Relaxed structures from a DFT study of the aqueous cleavage of the Ge-O bond of GeF3-OSi(OH)3 (a cluster model of a silicate of Ge) by H2O2 (keeping its O-O bond); 3 further explicit waters

They can include metastable forms and fragments. Learned potentials proposed many of the starting structures.

The reactants' complex (3 F, 1 Ge, 11 H, 9 O and 1 Si atoms, singlet), relaxed in B3LYP-D4 in a continuum of water:
25
pbc="F F F"
O -1.882 1.405 -0.466
Si -0.379 1.942 -0.753
O 0.427 2.502 0.532
O -0.416 3.183 -1.805
O 0.515 0.672 -1.378
Ge 0.34 -0.555 -2.568
F 0.488 0.056 -4.181
F 1.579 -1.746 -2.404
F -1.175 -1.389 -2.52
O -2.113 -0.875 0.891
O -1.972 -0.674 2.31
O 1.985 -0.864 0.86
O -0.139 -2.582 0.485
O 0.402 0.649 2.468
H -1.99 0.555 0.045
H 0.453 1.913 1.332
H -0.913 3.097 -2.633
H -1.397 -1.551 0.678
H -1.128 -0.151 2.387
H 2.053 -0.267 0.096
H 2.889 -1.165 1.041
H -0.1 -3.002 -0.388
H 0.682 -2.04 0.555
H 1.07 0.047 2.054
H 0.722 0.84 3.363

The products' complex (3 F, 1 Ge, 11 H, 9 O and 1 Si atoms, singlet), relaxed in B3LYP-D4 in a continuum of water:
25
pbc="F F F"
O 0.993 1.973 3.075
Si 0.71 0.953 1.839
O -0.148 -0.353 2.38
O -0.072 1.818 0.715
O 2.044 0.352 1.098
Ge 0.427 -0.51 -2.457
F -1.261 0.212 -2.351
F 0.233 -0.6 -4.217
F 2.099 -1.191 -2.599
O 0.942 1.094 -1.726
O 2.348 1.264 -1.478
O -3.069 0.191 -0.353
O -1.622 -1.65 0.607
O -0.133 -1.918 -1.481
H 1.304 1.632 3.928
H -0.668 -0.268 3.196
H 0.135 1.616 -0.227
H -3.017 1.002 0.179
H 2.434 0.901 -0.562
H -1.013 -1.802 -0.198
H -2.48 0.348 -1.125
H -2.28 -0.904 0.294
H -1.053 -1.232 1.322
H 2.56 -0.367 1.493
H 0.587 -2.56 -1.355

An intermediate (3 F, 1 Ge, 11 H, 9 O and 1 Si atoms, singlet), relaxed in B3LYP-D4 in a continuum of water:
25
pbc="F F F"
O -1.657 1.488 1.784
Si -1.477 0.886 0.276
O -2.612 -0.298 0.125
O -1.618 2.066 -0.862
O -0.09 0.182 -0.066
Ge 1.527 -0.345 0.515
F 0.899 -1.111 2.053
F 1.947 1.185 1.363
F 3.169 -1.045 0.773
O -1.216 -2.82 1.755
O -1.34 -2.715 0.325
O 0.892 2.349 -2.117
O 1.129 -2.062 -0.457
O 2.229 0.346 -1.195
H -1.163 2.281 2.042
H -3.517 -0.164 0.444
H -2.323 2.729 -0.809
H -0.455 -2.224 1.956
H -1.904 -1.904 0.209
H -0.024 2.32 -1.759
H 1.736 -2.791 -0.238
H 0.794 2.314 -3.081
H 0.195 -2.382 -0.272
H 1.707 1.145 -1.576
H 3.174 0.572 -1.189

An intermediate (3 F, 1 Ge, 11 H, 9 O and 1 Si atoms, singlet), relaxed in B3LYP-D4 in a continuum of water:
25
pbc="F F F"
O -0.044 -3.09 1.919
Si -0.148 -1.697 1.082
O -1.673 -1.14 1.32
O -0.003 -1.915 -0.546
O 1.021 -0.684 1.527
Ge 1.861 0.825 1.103
F 3.472 0.177 1.643
F 0.311 1.65 0.545
F 1.944 2.029 2.401
O -2.317 1.97 0.841
O -2.685 0.946 -0.103
O -1.228 1.458 -2.361
O 0.792 -0.031 -2.223
O 2.473 1.075 -0.577
H 0.819 -3.512 2.045
H -2.032 -1.096 2.221
H -0.578 -2.563 -0.985
H -1.331 1.959 0.79
H -2.409 0.114 0.362
H -1.779 1.272 -3.138
H -0.043 0.601 -2.312
H 1.494 0.451 -1.669
H 0.494 -0.799 -1.647
H 3.383 0.746 -0.666
H -1.793 1.254 -1.572

An intermediate (3 F, 1 Ge, 11 H, 9 O and 1 Si atoms, singlet), relaxed in B3LYP-D4 in a continuum of water:
25
pbc="F F F"
O 3.436 0.408 -0.773
Si 1.873 0.052 -0.47
O 1.697 -1.545 -0.266
O 1.332 0.894 0.835
O 1.084 0.612 -1.785
Ge -0.469 1.037 -2.462
F -0.057 0.668 -4.158
F -0.723 2.737 -2.823
F -1.787 -0.131 -2.467
O -1.307 1.491 -0.672
O -0.664 2.505 0.105
O -1.91 -0.341 0.9
O -0.765 -2.552 -0.365
O 0.001 -0.35 2.813
H 4.099 0.232 -0.088
H 0.784 -1.952 -0.285
H 0.935 0.406 1.603
H -1.586 0.715 0.003
H 0.146 2.029 0.451
H -1.306 -0.328 1.688
H -2.819 -0.292 1.238
H -1.305 -1.862 0.079
H -0.871 -3.347 0.18
H -0.107 0.152 3.637
H 0.289 -1.237 3.082

An intermediate (3 F, 1 Ge, 11 H, 9 O and 1 Si atoms, singlet), relaxed in B3LYP-D4 in a continuum of water:
25
pbc="F F F"
O -1.865 -1.91 -0.701
Si -2.106 -0.803 0.482
O -3.44 -1.251 1.31
O -2.454 0.694 -0.14
O -0.813 -0.573 1.407
Ge 0.989 -0.838 1.387
F 2.815 -0.938 1.198
F 1.133 -0.836 3.184
F 0.882 -2.638 1.294
O 1.144 1.077 1.262
O 2.451 1.615 0.944
O -0.355 2.246 -0.358
O 1.047 1.183 -2.298
O 0.933 -0.957 -0.678
H -0.976 -1.896 -1.096
H -3.499 -2.158 1.648
H -3.203 0.803 -0.746
H 1.912 1.597 -2.455
H 3.019 0.814 0.979
H 0.258 1.792 0.372
H -1.227 1.738 -0.324
H 0.094 1.978 -1.217
H 0.672 1.009 -3.177
H 1.554 -1.614 -1.036
H 1.034 -0.136 -1.24

An intermediate (3 F, 1 Ge, 11 H, 9 O and 1 Si atoms, singlet), relaxed in B3LYP-D4 in a continuum of water:
25
pbc="F F F"
O -1.645 2.003 1.609
Si -1.609 0.696 0.647
O -2.731 -0.36 1.154
O -1.876 1.017 -0.934
O -0.114 -0.039 0.684
Ge 1.709 0.853 0.374
F 3.321 1.592 0.058
F 1.576 1.572 2.019
F 2.392 -0.687 0.992
O 0.7 2.317 -0.247
O 0.433 2.304 -1.667
O -0.091 -2.605 0.924
O 0.749 -2.27 -1.713
O 1.743 0.06 -1.412
H -0.99 2.699 1.434
H -2.839 -0.544 2.1
H -2.717 1.42 -1.202
H 1.303 -0.866 -1.54
H -0.49 1.953 -1.68
H -0.955 -2.986 1.155
H 0.542 -2.973 1.562
H -0.087 -1.048 0.832
H 0.397 -2.533 -0.833
H -0.016 -2.279 -2.311
H 1.295 0.704 -2.007

An intermediate (3 F, 1 Ge, 11 H, 9 O and 1 Si atoms, singlet), relaxed in B3LYP-D4 in a continuum of water:
25
pbc="F F F"
O 0.333 -2.103 0.343
Si -0.204 -1.522 -1.08
O 0.848 -0.416 -1.693
O -0.405 -2.755 -2.132
O -1.676 -0.84 -0.96
Ge -2.469 0.608 -0.323
F -2.348 0.906 1.446
F -4.031 -0.227 0.002
F -3.291 1.59 -1.554
O -0.461 1.967 -1.718
O -0.971 1.78 -0.383
O 2.932 0.419 -0.152
O -0.158 -0.466 2.507
O 0.982 1.477 1.238
H 0.19 -1.573 1.162
H 1.668 -0.201 -1.185
H 0.376 -3.219 -2.466
H 0.097 1.155 -1.842
H 0.218 1.635 0.564
H 3.461 -0.239 0.33
H 3.572 1.031 -0.552
H -1.08 -0.148 2.448
H 0.001 -0.699 3.435
H 0.641 0.731 1.838
H 1.774 1.108 0.728

An intermediate (3 F, 1 Ge, 11 H, 9 O and 1 Si atoms, singlet), relaxed in B3LYP-D4 in a continuum of water:
25
pbc="F F F"
O -2.606 -0.62 -0.44
Si -1.741 -1.282 0.795
O -1.527 -2.898 0.626
O -2.631 -1.016 2.139
O -0.332 -0.498 0.782
Ge 1.401 -0.834 0.408
F 1.864 -1.33 2.07
F 3.15 -0.784 -0.093
F 1.175 -2.536 -0.155
O 1.663 1.105 0.983
O 2.994 1.644 0.935
O 0.283 2.803 -0.19
O -1.086 1.135 -1.843
O 1.094 -0.218 -1.456
H -3.535 -0.861 -0.575
H -0.669 -3.165 0.248
H -2.379 -1.459 2.964
H -1.364 1.329 -2.751
H 3.466 0.968 0.401
H 1.063 1.828 0.47
H -0.282 3.27 0.447
H -0.33 2.315 -0.794
H -1.784 0.562 -1.44
H 1.854 0.22 -1.874
H 0.258 0.324 -1.658

An intermediate (3 F, 1 Ge, 11 H, 9 O and 1 Si atoms, singlet), relaxed in B3LYP-D4 in a continuum of water:
25
pbc="F F F"
O 1.813 -1.644 -0.798
Si 1.829 -0.139 -0.186
O 3.372 0.331 0.06
O 1.04 0.841 -1.246
O 1.136 -0.052 1.285
Ge -0.385 -0.085 2.158
F -0.721 1.356 3.123
F -1.459 -1.467 1.862
F 0.258 -0.911 3.613
O -1.19 -0.079 -2.509
O -1.936 -0.577 -1.385
O -0.267 2.982 -0.136
O -1.457 0.81 0.789
O -0.661 -2.787 -0.597
H 0.955 -2.135 -0.786
H 3.972 0.395 -0.699
H 0.708 1.709 -0.914
H -0.359 0.271 -2.089
H -1.524 -1.469 -1.201
H 0.171 3.558 0.512
H -0.771 3.575 -0.717
H -1.092 1.699 0.497
H -1.658 0.281 -0.052
H -0.852 -3.68 -0.926
H -0.922 -2.782 0.342

The products' complex (3 F, 1 Ge, 11 H, 9 O and 1 Si atoms, singlet), relaxed in B3LYP-D4 in a continuum of water:
25
pbc="F F F"
O -0.782 2.174 0.755
Si 0.19 1.261 1.693
O 0.676 2.141 2.977
O -0.574 -0.059 2.311
O 1.424 0.724 0.763
Ge -0.375 -0.16 -2.427
F -0.737 -0.498 -4.124
F -2.112 0.234 -2.132
F 1.331 -0.666 -2.685
O -0.008 1.536 -1.848
O 1.383 1.88 -1.731
O 1.625 -1.934 0.204
O -2.211 -1.468 0.62
O -0.535 -1.553 -1.212
H -0.707 2.028 -0.214
H 0.945 3.063 2.848
H -0.934 -0.022 3.211
H 1.511 -2.547 0.949
H 1.598 1.516 -0.835
H -1.307 -1.498 -0.478
H 2.431 -2.224 -0.255
H -2.998 -0.942 0.404
H -1.722 -0.952 1.306
H 1.563 -0.246 0.629
H 0.325 -1.786 -0.729
